{"compound": "NaSrTiNbO6", "space_group": "#216", "method": "mBJ", "remark": "doubtful", "hole mass (harmonic mean over directions) [m_e]": 1.749}